Computed values

* SnTiZr, (001)-oriented film, ca. 8 Å thick, in the ordered crystal's own setting, outermost Sn sites occupied by Si: HSE12 work function 3.33 eV
* AuGaBrI3 (space group P1), sheet, 1 layer: rev-vdW-DF2 (remark: doubtful) electron effective mass 1.40 electron masses
* Ga4Co5Mn (space group P4/mmm), (110) face, film thickness 4.0 Å: r2SCAN meta-GGA (remark: doubtful) work function 4.47 eV
* Tl2ThLi2S4 (space group C2/m), neutral Li_Th defect, 36 atoms per supercell, pure elements as reference: HSE06 hybrid DFT (remark: doubtful: it includes the strain energy of another functional's geometry) formation energy 8.37 eV
* WTi3Mo2C6 (space group C2/m), (100) surface, 13.7 Å film: r2SCAN meta-GGA mean distance to the nearest neighbour 2.101 Å, distance between the film's outermost nuclei 12.32 Å, shortest distance between two atoms 2.006 Å
* ordered Hg0.125Zn0.875Se0.125Te0.875 (space group Pm), neutral V_Zn defect (site 7 of 7), 32 atoms per supercell, pure elements as reference: r2SCAN+SOC (remark: doubtful: it includes the strain energy of another functional's geometry) formation energy 2.03 eV
* Co2CaB2N (space group I4/mmm), (100) face, film thickness 5.1 Å: DFT (PBEsol) density of states within about 0.2 eV of the Fermi level 0.634 states/eV per atom, spin polarisation near the Fermi level -20.57 %, largest spin moment on one atom 0.147 μB
* V2Ca2SrO8 (space group C2/m): vdW-DF3-opt2 (remark: doubtful: it includes the strain energy of another functional's geometry) energy of mixing from Ca3V2O8 and Sr3V2O8 in the C2/m structure -0.233 meV/atom